Calculated properties

ZrLiSiP (space group P4/nmm), Cd_Li defect, 1-in-8 replacement; DFT-LDA; substitution energy: 1.49 eV
Li2CuO2 (space group Immm), (010) surface, 3.7 Å film; r²SCAN; net magnetic moment: 0.20 μB/atom
Sr4Al3GaGe4 (space group P-6m2); SevenNet-l3i5 (machine-learned potential); shear modulus (Hill average): 22.82 GPa; Young's modulus (Hill average): 58.08 GPa; elastic constant C11: 92.35 GPa; elastic constant C12: 40.21 GPa; elastic constant C13: 22.92 GPa; elastic constant C33: 50.79 GPa
Sn4As3P (space group Pm-3m), Al substituting for Sn (next to 6 As), 1 in 16; r2SCAN+D3(BJ)-ATM; substitution energy: -0.30 eV
pyrite-type NiS2 (space group Pa-3), (110) surface, 3.9 Å film; r²SCAN (remark: doubtful: it includes the strain energy of another functional's geometry); surface energy: 0.63 J/m2
ScIn3Ga4N8 (space group P1); GGA-PBEsol; mean electron effective mass: 0.13 m_e
GaBP2 (space group R3m); PBE+SOC; mean electron effective mass: 0.32 m_e
NbTaC2 (space group P4/mmm); PW91; density of states within about 0.2 eV of the Fermi level: 0.334 states/eV per atom; mean Fermi velocity: 8.605 10⁵ m/s
GaP (gallium phosphide) (space group I-4m2), neutral V_Ga defect, P-rich chemical potentials, 32 atoms per supercell, biaxial ε∥ = +1.2% in (001); SevenNet-l3i5 (machine-learned potential); formation energy: 2.27 eV
Cd2CaAs2 (space group P-3m1), neutral V_Ca defect, 30-atom supercell, referenced to the pure elements; GGA-PBE (remark: doubtful); formation energy: 3.72 eV
h-magnesium oxide (space group P6_3/mmc), (0001) surface plane, d_slab = 8.5 Å; rigid-ion Morse (force field); surface energy: 0.88 J/m2; vs experiment: MgO (phase not stated): surface energy 1.2 J/m² (single crystal, effective cleavage initiation energy, approximate mean, precracked and tested at 77 K, double-cantilever beam cleavage)
SnSi2 (space group Imma), (100) surface plane, 4.0-Å-thick slab passivated with hydrogen; vdW-DF (remark: doubtful: it includes the strain energy of another functional's geometry); surface energy relative to the bulk and H2 molecules: 0.133 J/m²
GaLaBaO4 (space group I4mm); PBE0@PBE; calculated band gap: 5.59 eV
Ti (space group P6/mmm); GGA-PBE; density of states within about 0.4 eV of the Fermi level: 1.106 states/eV per atom
B3AlP4 (space group P-4m2), Se_P defect (next to 4 B), x_Se = 12.5%; GGA-PBEsol; lattice constant a: 3.353 Å; lattice constant c: 9.822 Å; mean distance from the doped site to its 4 nearest neighbours: 2.153 Å; change in volume per atom: 2.085 %
Zn4MgCdSe6 (space group P3m1); DFT-LDA; bulk modulus: 64 GPa